DFT results

* Co<sub>2</sub>TaNb<sub>5</sub>S<sub>12</sub> (P321, no. 150): RPBE (remark: doubtful: it includes the strain energy of another functional's geometry) energy of mixing from CoTa3S6 and CoNb3S6 in the P6322 structure 0.989 meV/atom